Computed values

RhSb3 (Im-3); r²SCAN; B/G ratio 1.63; speed of longitudinal sound waves 4.80 km s⁻¹; transverse sound velocity 2.79 km s⁻¹; average sound speed v_avg 3.09 km s⁻¹; Debye temp. 314 K; minimum lattice contribution to the thermal conductivity 0.67 W m-1 K-1